First-principles data

crystal	space group	system	method	remark	ionization potential [eV]	experiment
ordered Sn0.25Si0.25Ge0.5(11-20) surface	R3m	6.2 Å film, hydrogen-capped	DFT-LDA	-	4.81	-
zinc-blende aluminum phosphide(110) surface	F-43m	7.8 Å film	HSE06 hybrid DFT	-	6.28	-
Zr3Se2S4	P-1	sheet, 1 layer	HSE06@PBE	-	6.64	-
Si2CGe(11-20) surface	P3m1	7.0 Å film	rev-vdW-DF2	-	4.88	-
BiSbTe3	R3m	sheet, 2 layers	r2SCAN+D3(BJ)	doubtful	4.86	-
NbSeBr(001) surface	F-43m	10.3 Å film	LAK	-	4.80	-
LiSi2N3(110) surface	Cmc21	4.6 Å film	PBE+D3(BJ)	-	5.35	-
WMo3SSe7	Cm	sheet, 1 layer	PBE+D3(BJ)	doubtful	5.37	-
Li3AgPCl	R3m	(11-20) surface, 14.2 Å film	WC	-	4.32	-
Mg3Zn2HgO6(100) surface	C2	14.7 Å film	r2SCAN+SOC	-	6.10	-
TiCrO4	Pmn21	(100) surface, 7.3 Å film	r2SCAN meta-GGA	-	6.08	-
ordered Cd0.5Hg0.5S	-	(11-20) film, about 8 Å thick, with Se for the outermost S	DFT (PBE)	-	5.63	-
Hf2ZrS2Se4	Cm	sheet, 1 layer	r2SCAN+rVV10	doubtful	5.94	-
ordered Ge0.5Si0.5O2(110) surface	I41md	4.3 Å film	DFT (PBE)	-	8.65	-
SnPtS2Se2	C2/m	sheet, 1 layer	PBE+D3(BJ)	-	5.44	-
CdInAlO4(11-20) surface	R3m	5.0 Å film	PBEsol+D3(BJ)	-	5.55	-
Ga3Sb2P	Imm2	(010) surface, 18.7 Å film	DFT (PBEsol)	-	4.51	-
ordered Hf0.5Ti0.5O2(010) surface	P21/m	3.6 Å film	HSEsol	-	8.98	-
yttrium tantalate (YTaO4)	P21/c	(001) surface plane, 3.8 Å film	DFT (PBE)	-	6.12	-
silica (SiO2)	I41/amd	(100) surface plane, 7.0 Å film	PBE+D3	-	7.11	SiO2 (amorphous): ionisation energy = 9.4 eV
BaSnS2(010) surface	P21/c	12.0 Å film	DFT (PBE)	-	3.71	-
LaZnSbO	-	(100) film, about 8 Å thick (on the ordered crystal's own axes)	r2SCAN+D3(BJ)	-	3.07	-
In3Ga2P4As(010) surface	Imm2	6.1 Å film	r2SCAN meta-GGA	-	5.12	-
MgTaNbO6	P42nm	(100) surface, 9.5 Å film	DFT (PBEsol)	-	7.98	-